rutile-type SiO2, (100)-oriented surface, slab thickness = 6.3 Å; r2SCAN meta-GGA; ionization potential (IP) 9.15 eV; vs experiment: SiO2 (amorphous): ionisation energy 9.4 eV
LiNbO3-type MgSiO3, (11-20)-oriented surface, slab thickness = 7.3 Å; r2SCAN meta-GGA; avg. NN distance rNN 1.722 Å; film thickness measured between the outermost atomic centers 7.101 Å; shortest interatomic distance 1.600 Å
tetragonal ordered Sn0.5Ge0.5O2 (I41md), (110)-oriented surface, slab thickness = 6.9 Å; MACE-MPA-0+D3(BJ) (machine-learned potential); surface energy per unit area 1.25 J/m^2
trigonal ordered InP0.5Sb0.5 (P3m1), v_In⁰ center (next to 1 P and 3 Sb), relative to the pure elements, supercell of 36 atoms; GGA-PBEsol; formation energy E_f 1.59 eV
CuAl4 (Immm), (110) surface, 9.0 Å film; PET-MAD-S 1.6 (machine-learned potential); surface energy per unit area 0.99 J/m^2
monoclinic ordered SnSe0.625S0.375 (Cm); r2SCAN meta-GGA; theoretical VBM–CBM gap 0.84 eV
tetragonal BaCuRuAs2 (I-4m2), v_Ru⁰ center, 25-atom supercell; GGA-PBE; density of electronic states g(E) within roughly 0.4 eV on either side of the Fermi level 0.729 states/eV per atom
trigonal Nb2C (P-3m1), (10-10)-oriented surface, slab thickness = 13.5 Å; GGA-PBEsol; avg. NN distance rNN 2.151 Å; film thickness measured between the outermost atomic centers 12.08 Å; shortest interatomic distance 2.090 Å
In4Te2SeS, 2D sheet; MACE-MPA-0 (machine-learned potential); E_form -0.44 eV/atom
monoclinic InGa2P2As (Cm), (010)-oriented surface, slab thickness = 8.0 Å; HSE06@PBE; theoretical VBM–CBM gap 1.90 eV
trigonal In3Al3SbP2As3 (P31m), (10-10)-oriented surface, slab thickness = 6.2 Å; HSE06@PBE; theoretical direct band gap 1.840 eV
orthorhombic TaNbCN (Pmm2); r2SCAN meta-GGA; a-axis length 2.864 Å; b-axis length 3.000 Å; c 10.37 Å
Si3CGe2 (Imm2), Ga substituting for Si (next to 2 C), under +1.6% of biaxial strain in the (001) plane (on the ordered crystal's own axes), 16.7% Ga; GGA-PBE; density of electronic states g(E) within roughly 0.4 eV on either side of the Fermi level 0.197 states/eV per atom
w-BN (P63mc), (11-20) surface, 6.4 Å film; HSE06@PBE; electron affinity (EA) 2.29 eV; vs experiment: BN (cubic, F-43m): electron affinity -0.3 eV
HfZrO4 (I41/a), (110) surface, 3.6 Å film; GGA-PBEsol; surface energy per unit area 0.99 J/m^2
SnSi2Ge3 (I-4m2), (100) surface, 4.1 Å film, hydrogen-capped; HSE06@PBE; theoretical direct band gap 2.123 eV
PtHg4 (Im-3m), neutral Pt vacancy, 25-atom cell, Hg-rich; GGA-PBE; formation energy E_f 1.13 eV
trigonal Ta3Nb2VC3 (P3m1), Ti_Nb center (site 1 of 2), 1/8 substitution; MACE-MPA-0 (machine-learned potential); substitution energy E_sub -0.32 eV
trigonal Al6As5Sb (P3m1); MACE-MPA-0 (machine-learned potential); VRH shear modulus G 32.14 GPa; VRH-averaged elastic modulus E 84.57 GPa; elastic tensor component C11 126.4 GPa; elastic tensor component C12 53.96 GPa; elastic tensor component C13 47.81 GPa; elastic tensor component C33 135.5 GPa
orthorhombic Ta2TiC3 (Immm), (001)-oriented surface, slab thickness = 9.4 Å; BLYP; work function φ 3.85 eV
orthorhombic NbW3Se8 (Pmm2), v_Se⁰ center (site 1 of 4), 24-atom supercell; GFN1-xTB (tight binding); density of electronic states g(E) within roughly 0.4 eV on either side of the Fermi level 0.347 states/eV per atom
hexagonal NaNbSeS (P-6m2), (11-20)-oriented surface, slab thickness = 6.8 Å; DFT-LDA (remark: doubtful: the gap is so narrow that the bands may be crossed or inverted); theoretical VBM–CBM gap 0.06 eV
trigonal ordered Ga0.5Al0.5As (P3m1), Ti_Ga center (site 3 of 3), 1/9 substitution; SevenNet-l3i5 (machine-learned potential); substitution energy E_sub -0.05 eV
Ruddlesden–Popper Sr3Ti2O7, Fe_Ti center, 1/4 substitution; vdW-DF-C09; theoretical HOMO-LUMO gap 0.000 eV